DFT results

SevenNet-l3i5 (machine-learned potential) run on 1T-vanadium(IV) telluride (remark: doubtful: it includes the strain energy of another functional's geometry) finished: ΔEf = -0.3 eV atom⁻¹